## Pt2Ag [P-3m1], (10-10) surface, 11.9 Å film
r2SCAN results
surface formation energy: 1.61 J/m2

## Nb5Ni, (010) film, t_film ≈ 13 Å, surface ∥ parent {110}_cubic, outermost Nb → Ta
HISS+SOC results
density of states within about 0.2 eV of the Fermi energy: 0.863 states/eV per atom